First-principles data

harmonic transition-state theory on r2SCAN+rVV10//rev-vdW-DF2 predicts that the conversion of adsorbed TaCl₅ and adsorbed AlH₂ into adsorbed TaCl₄ and adsorbed AlH₂Cl on Al-terminated Al₃Ta(110) (remark: the same calculation in rev-vdW-DF2 missed its lab check on barriers) has a log10 k_fwd (s⁻¹ per site, unit coverages) at 200 °C of 12.0, a log10 k_fwd (s⁻¹ per site, unit coverages) at 300 °C of 12.0 and a log10 k_fwd (s⁻¹ per site, unit coverages) at 400 °C of 12.1.
CCSD(T)//PBE0-D3(BJ) predicts that the gas-phase reaction Zn(acac)2(NCMe) → Zn(acac)2 + MeCN (NCMe: acetonitrile, acac: acetylacetonato) (remark: not checked against measurements; a ligand is only loosely held) has a bond dissociation enthalpy at 298 K of 23.3 kJ mol⁻¹.
r2SCAN+rVV10//rev-vdW-DF2 gives c-[C(CH₃)(O)CHCHCHCHCH]* → CH₃C(O)CHCHCHCHCH* on Mo(110) (remark: not checked against measurements) a reaction energy for separately adsorbed reactants and products of -0.55 eV.
DFT (PBEsol) predicts that tetragonal (P42/nmc) HfO2 with Y on 6.25% of the cation sites, Ce on 3.12% of the cation sites and compensating vacancies on 1.56% of the O sites (stress-free, one quasi-random Hf29Y2CeO63 cell) has a pseudocubic short-axis length of 5.083 Å, an intermediate axis length of the pseudocubic unit cell of 5.098 Å and a longest pseudocubic lattice constant of 5.152 Å.
r2SCAN ΔSCF on r2SCAN+rVV10 geometries predicts that an O atom (bonded to N, and to Ru of the surface) of intact adsorbed N2O on clean RuAl(110) slab (at a coverage of 1.00/nm²) (remark: not checked against measurements; at best metastable, as a reacted form is lower) has an O 1s binding energy shift relative to O bonded to N in gas-phase N₂O (work function of the adsorbate-free surface added) of -6.84 eV, an O 1s initial-state shift vs. N-bound O in N₂O(g), adsorbate-free surface work function added of -1.58 eV and a final-state contribution to the O 1s core-level shift relative to O bonded to N in gas-phase N₂O, with the work function of the adsorbate-free surface added of -5.26 eV.
r2SCAN meta-GGA gives an O atom (bonded to 1 In and 2 Ga; 3.21 Å from the defect) at an O vacancy (charge +2; the missing O was bonded to 1 In, 1 Ga and 2 Zn; nearest metals In at 2.4 Å, Zn at 2.4 Å, Ga at 2.6 Å, Zn at 3.0 Å and Zn at 3.2 Å) in InGaZnO₄ quenched into the amorphous state at 270 K ps⁻¹ (remark: not checked against measurements; a learned potential made the glass; without the cell's charged background, about 0.2 eV higher per unit of positive charge; with the core hole its sign may differ) an initial-state O 1s core-level shift (CLS) from the mean O binding energy in the defect-free film of 0.18 eV and a ΔEB(O 1s, initial state) with respect to the same site in the defect-free cell of -0.11 eV.
r2SCAN+rVV10 predicts that the band of the skeletal bend at Si bonded to C, two O and Si (mixed with the skeletal bend at Si bonded to four Si; the higher in wavenumber of 2 such; one mode per cell) at the reacting site after the step Si-H* + Si(nPr)(OMe)3 → Si-Si(nPr)(OMe)2* + MeOH on dimerized Si(100) slab (2×1 reconstruction, one terminal H per dimer atom) (1.2 nm² surface cell) (remark: not checked against measurements; this method's intensities are noisy on Si and Ge, and weak ones by twofold or more; the product may have lower forms) has an infrared intensity per cell for polarization perpendicular to the surface of 1.6 km/mol.
HSE06 on r2SCAN geometries gives a Zn atom (bonded to 4 O; 1.74 Å from the defect) at an O vacancy (charge +2; the missing O was bonded to 1 In and 3 Zn; nearest metals Zn at 1.7 Å, In at 2.0 Å, Zn at 2.6 Å, Zn at 3.1 Å and Zn at 3.2 Å) in amorphous oxide of In and Zn in the atomic ratio 1:3 (remark: such values missed their lab check; a learned potential made the glass) a ⁶⁷Zn NQCC (C_Q) of 14.6 MHz.
harmonic transition-state theory on RPBE//rev-vdW-DF2 predicts that the reaction Hf(N(CH3)2)* → Hf* + N(CH3)2* on Si-terminated HfSi(210) (axes b < c < a) has a log10 of the rate constant of the forward reaction in s⁻¹ at 200 °C of -1.3, a log10 of the rate constant of the forward reaction in s⁻¹ at 300 °C of 1.3, a log10 of the rate constant of the forward reaction in s⁻¹ at 400 °C of 3.1 and a log10(k_rev/s⁻¹) at 300 °C, per site at unit coverages of 7.8.
r2SCAN+rVV10 gives SiH₄ adsorbed on the hydroxylated bixbyite Y₂O₃ (111) surface (3.1 bridging OH nm⁻²) (undissociated, 0.52 molecules/nm²) an adsorbate net charge from Bader analysis of 0.01 e and a shift in the local vacuum level above the surface upon adsorption of 0.56 eV.
r2SCAN meta-GGA predicts that an O atom (bonded to 2 Ga and 2 Zn at 1.86 to 2.13 Å) in a-InGaZnO (In:Ga:Zn = 1:3:2) (undefected host, quenched structure no. 5) (remark: such values missed their lab check; a learned potential made the glass) has a ¹⁷O quadrupole coupling C_Q (eQV_zz/h) of -2.42 MHz and a quadrupole asymmetry parameter η of 0.43.
HSE06 on r2SCAN geometries predicts that a Ga atom (neighbours O at 1.84, 1.85, 1.88 and 1.88 Å; nearest metal Ga at 2.97 Å; 4.73 Å from the defect) at an O vacancy (charge +1; the missing O was bonded to 2 Ga and 1 Zn; nearest metals Ga at 1.9 Å, Ga at 2.0 Å, Zn at 2.5 Å, Ga at 3.0 Å and Ga at 3.2 Å) in amorphous oxide of Ga and Zn in the atomic ratio 5:1 (remark: a learned potential made the glass; this form is never the stable one in HSE06) has a s contribution to the local spin moment in the PAW sphere of 0.003 electrons, a p component of the local spin magnetization in the PAW sphere of 0.004 electrons and a d spin density integrated over the atom's PAW sphere of 0.001 electrons.
DFT (PBEsol) gives a cluster of 4 Pd atoms on a MoS₂ monolayer (most stable structure located, not reacted with the substrate) (remark: the same calculation in r2SCAN+rVV10 missed its lab check) an energy per atom to break the cluster up completely into isolated adatoms on the surface of 0.22 eV, an energy per atom relative to the bulk metal of 1.45 eV, a per-atom atomization energy of the supported cluster, to free atoms and the bare surface of 3.00 eV and a fragmentation energy into adsorbed clusters of 2 and 2 atoms of 0.60 eV.
optB88-vdW//r2SCAN+rVV10 gives the reaction N-H* + MoO2Cl2 → N-MoOCl2(OH)* on NH₂/NH₃-terminated AlN(0001), with NH₂ on 3/4 and NH₃ on 1/4 of the topmost Al atoms (surface cell area 1.00 nm²) (remark: not checked against measurements; other bonds change too; the polar slab has an unscreened field) a ΔE, separated reactants → adsorbed products, annealed surface of -0.98 eV.
r2SCAN+rVV10 predicts that the reaction Mg* + NMe3(g) → Mg(NMe3)* at a top Mg atom (originally bonded to 5 Cl) on MgCl2(10-14) (1.56 nm² cell) (remark: not checked against measurements) has a reaction energy of ligand uptake of -1.13 eV.
HSE06//r2SCAN+rVV10 gives the removal of one surface atom as Si(g) on Si0.5Ge0.5(100), with OH on each dimer's Si and H on its Ge, on alternate sides of the row (1.23 nm² supercell) (remark: not checked against measurements; an upper bound; one random arrangement of the alloy) a ΔE_removal at the most favorable site found, with any ligands drawn from the surface of 6.26 eV.